Simulation summary

Q: What does r2SCAN+rVV10 give for Fm-3m Cu(111) on Pnma Sb2S3(100)?
A: The shortest distance across is 2.20 Å and the interface dipole is 0.42 eV.

Task: estimate the r2SCAN+rVV10 result for cubic ScAl3 (111)/rhombohedral Bi2Te2Se (0001) (remark: this method failed a lab check: work of separation).
Answer: work of separation 0.57 J/m²

Task: estimate the r2SCAN with HSE06's opening result for amorphous SiO2/largely crystalline HfO2 with an oxide layer of 75% Na and 25% Ga (remark: a learned potential made the glass).
Answer: calculated slab gap 4.723 eV

Q: What does r2SCAN+rVV10 give for cubic CuBr (100)/orthorhombic InGaN2 (100) [wurtzite (11-20)]?
A: The work of separation is 1.22 J/m², the shortest distance across is 1.87 Å and the interface dipole is 0.28 eV.

Task: estimate the r2SCAN+rVV10 result for rhombohedral SrCeN2 (10-14)/orthorhombic Sr3GeO (010).
Answer: shortest distance across 2.33 Å and interface dipole -0.24 eV

Q: What does r2SCAN+rVV10 give for cubic ScSe (100)/tetragonal BiOI (001) (remark: this method failed a lab check: work of separation)?
A: The work of separation is 0.77 J/m².

Task: estimate the r2SCAN+rVV10 result for CuZn (110) on scheelite-type LiYF4 (101) (remark: this method failed a lab check: a work of adhesion's change between two substrates).
Answer: work of separation 0.42 J/m², work of adhesion (at most twice the metal's surface energy) 0.42 J/m² and contact angle 138 degrees

Q: What does r2SCAN+rVV10 with HSE06 band edges give for tetragonal Nb5Ge3 (110) on top of orthorhombic SrH2 (100) (remark: this method failed a lab check: a barrier's change between two metals on one substrate)?
A: The electron barrier is 0.97 eV and the hole barrier is 3.24 eV.

Task: estimate the DFT (r2SCAN) result for Al substituting for Si at the β-Si3N4/Si(111) interface (0.49×10¹⁴ per cm²) (remark: includes band bending; an idealized interface; this method failed its lab check).
Answer: potential step from the dopant (rise of Si3N4's bands against Si's) 0.22 eV

Q: What does r2SCAN+rVV10 give for bcc Ta (110)/rhombohedral Sb2Te3 (0001) (remark: this method failed a lab check: work of separation)?
A: The work of separation is 2.72 J/m².

Q: What does r2SCAN+rVV10 give for Pm-3m Ti3AlN(110) on R-3m PtCoO2(01-12)?
A: The work of separation is 4.52 J/m², the shortest distance across is 2.04 Å and the contact potential is -1.48 eV.

Q: What does r2SCAN with HSE06 band edges give for NbSb on top of a-HfO2 (remark: a learned potential made the glass; doubtful)?
A: The hole barrier is 3.561 eV.